DFT results

[r²SCAN] rhombohedral Ba₂SrV₂O₈ in R-3m: field gradient Vzz (Ba) = -14.4 ×10²¹ V/m², field gradient's asymmetry (Ba) = 0.00, quadrupole coupling size (Ba) = 82.2 MHz, highest NQR line (Ba) = 41.1 MHz, field gradient Vzz (Sr) = -10.9 ×10²¹ V/m², field gradient's asymmetry (Sr) = 0.00
[r²SCAN+U+rVV10] triclinic RbCrBr₃ in P-1: energy above hull = 0.0 meV/atom, density = 4.13 g/cm³
[r²SCAN+rVV10] monoclinic C₁₂H₁₈N₂O₂ in C2/c: hole mass (along c) = 3.3 m_e
[r²SCAN+U] rhombohedral Cs₂MnW₃O₁₂ in R-3m: sizes of spin moments (with spin-orbit coupling, Mn) = 2.53 μB, net spin moment (with spin-orbit coupling) = 3.00 μB per formula unit